Simulation summary

We ran PW91 on FeSi-type osmium monosilicide (001) (11.9 Å film) (remark: doubtful: it includes the strain energy of another functional's geometry) and found that its surface energy per unit area is 2.61 J/m2.
We ran DFT-PBEsol on Ir<sub>3</sub>RuO<sub>8</sub> (010) (Cmmm) (9.5 Å film) and found that its surface energy per unit area is 1.70 J/m2.
When orthorhombic sodium tantalate (001) (Pnma) (10.9 Å film) is calculated with DFT-PBEsol, the surface energy per unit area is 1.14 J/m2.
When polar orthorhombic zirconia (100) (7.9 Å film) is calculated with MACE-MPA-0 (machine-learned potential), the surface energy per unit area is 0.92 J/m2. Experimentally, ZrO2 (monoclinic, P21/c) has a mean surface energy of 2.9 J/m² (surface enthalpy, hydrated surface, averaged over facets, calorimetry on nanoparticles).
When IrRu (11-20) (P-6m2) (6.8 Å film) is calculated with DFT-PBEsol, the surface energy per unit area is 3.70 J/m2.
We ran DFT-PBEsol on tantalum (001) (Im-3m) (13.1 Å film) and found that its surface energy per unit area is 2.76 J/m2. Experiment gives Ta (Im-3m) a mean surface energy of 2.5 J/m² (at the melting point).
We ran DFT-PBE on the (110) surface of NaSi2N3 (Cmc21) (14.3 Å film) (remark: doubtful: it includes the strain energy of another functional's geometry) and found that its surface energy per unit area is 1.34 J/m2.
When zirconium nitride (10-10) (P6<sub>3</sub>/mmc) (11.0 Å film) is calculated with CHGNet 0.3.0 (machine-learned potential), the surface energy per unit area is 0.95 J/m2.